DFT results

clean Al(111) surface after addition of 7.3 F/nm², recoil ejection of AlF from the surface, outward-normal kick to the whole AlF group incl. shared ligands, 7 Al-Al and 1 F-Al bonds to the surface, Al 4.69 Å below the highest atom, 0.83 nm² cell, 0 K, single trajectory at 5.364 eV recoil by r2SCAN molecular dynamics -> net rise of the AlF over the first 126.13 fs 3.52 Å, net rise of the AlF over the first 168.63 fs 4.03 Å, net rise of the AlF over the first 224.2 fs 4.52 Å, net rise of the AlF over the first 289.58 fs 5.02 Å, net rise of the AlF over the first 358.23 fs 5.51 Å